{"formula": "MoOCl4* dissociation to MoCl4* + O* on CO/Mo(110) with 5.3 CO species/nm²", "case": "1.12 nm² cell", "xc": "RPBE//rev-vdW-DF2", "remark": "the saddle has no imaginary mode on a rigid slab; the layer rearranges into a higher form than its reference, and a lower one may exist; any barrier to entering the layer is left out; further bonds break past the saddle; the top lies below the separated reactants or products", "energy of the transition state relative to the gas-phase reactant [eV]": -3.01}
{"formula": "(CH3)3CNH2(a) → CH3C(CH2)(CH3)NH2(a) + H(a) on the Ir(111) surface with a preadsorbed chlorine density of 6.8 atoms/nm²", "case": "1.03 nm² cell", "xc": "rev-vdW-DF2", "remark": "this method missed its lab check on clean surfaces' barriers; any barrier to entering the layer is left out", "energy of the transition state relative to the gas-phase reactant [eV]": -0.78}
{"formula": "the reaction H2* → 2 H* on Ru(0001) precovered with 6.9 Cl per nm²", "case": "1.02 nm² cell", "xc": "optB88-vdW//rev-vdW-DF2", "remark": "the same calculation in rev-vdW-DF2 missed its lab check on clean surfaces' barriers; any barrier to entering the layer is left out", "energy of the transition state relative to the gas-phase reactant [eV]": 0.18}
{"formula": "reaction HI* → H* + I* on Rh(111) precovered with 1.3 hfac per nm²", "case": "1.57 nm² cell, hfac: hexafluoroacetylacetonate", "xc": "RPBE//rev-vdW-DF2", "remark": "any barrier to entering the layer is left out; the saddle is mainly another motion than the bond's breaking", "energy of the transition state relative to the gas-phase reactant [eV]": -0.06}